Simulation summary

Q: What does rev-vdW-DF2 give for 2H-WTe2 [P63/mmc]?
A: The formation enthalpy is -0.05 eV/atom.
As measured, WTe2 (Pmn21) has a formation enthalpy of -38 kJ/mol (single crystal, 298.15 K, fluorine combustion calorimetry).

Task: estimate the PBE result for the AlTa(11-20) surface [No. 166] (slab thickness = 4.4 Å).
Answer: electronic DOS in a window of about ±0.2 eV centered on the Fermi energy 0.827 states/eV per atom